When a Re2NbTa2(105) slab (I4/mmm) is calculated with DFT-r2SCAN, the work function φ is 4.74 eV. When Ti2GeN (P63/mmc) is calculated with DFT-r2SCAN, the cell volume per atom is 12.7 Å³ per atom. We ran r2SCAN+rVV10 on Sn2In6Cd2AsP9 (C2) (temperature: 300) and found that its LTC in the direction of easiest heat flow at 300 K from the phonon Boltzmann equation at the r2SCAN level is 22.42 W/m·K, its isotropic average of the lattice thermal conductivity tensor at 300 K without isotopic disorder (phonon Boltzmann equation, r2SCAN meta-GGA) is 21.54 W/m·K, its proportion of heat-carrying phonon scattering due to four-phonon interactions in an r2SCAN BTE calculation at 300 K is 19.0 %, its phonon mean free path at 50% cumulative lattice thermal conductivity at 300 K (BTE, r2SCAN) is 393.4 nm, its r2SCAN phonon thermal conductivity in the a direction at 300 K from Boltzmann transport theory is 18.55 W/m·K and its κL along b at 300 K (r2SCAN, phonon BTE) is 21.99 W/m·K. When MoInO3 (R3c) (temperature: 300) is calculated with Boltzmann equation in r2SCAN+U (remark: without scattering by spins), the κl,avg at T = 300 K from r²SCAN+U is 19.2 W/m·K, the lowest directional κL at 300 K (r2SCAN+U, phonon BTE) is 19.20 W/m·K and the ratio of maximum to minimum directional lattice thermal conductivity at 300 K from the Boltzmann transport equation with r2SCAN+U is 1.00.